crystal, system, functional, remark, energy of adsorption before reaction (negative = favourable) [eV], relative energy of the separated products (separated reactants = 0) [eV], ΔE_rxn from isolated reactants to adsorbed products (before desorption) [eV], energy required to desorb the volatile reaction product [eV]
chlorine-covered α-cristobalite SiO₂(101) at 4.9 Cl atoms/nm², "etch step (*O)SiCl3 + HF(g) → *OH + SiCl3F(g) (HF breaking the last Si-O back bond; once the site has reacted with 2 HCl), in-plane cell area of 1.63 nm²", HSE06-D3(BJ)//r2SCAN+rVV10 with a ωB97M-V cluster correction, not checked against measurements, -0.25, 0.07, -0.38, 0.45